We ran rev-vdW-DF2 on the band of the rock of CH3 bonded to Hf (the lower in wavenumber of 2 such; one mode per cell) at the reacting site after the step O-H* + Hf(MeCp)2Me(OMe) → O-Hf(MeCp)2Me* + MeOH on low-cristobalite SiO₂(101) (single-silanol coverage: 4.9 nm⁻²) (1.6 nm² cell) (remark: not checked against measurements; the product may have lower forms) and found that its infrared band strength per cell for out-of-plane polarisation is 2.8 km/mol.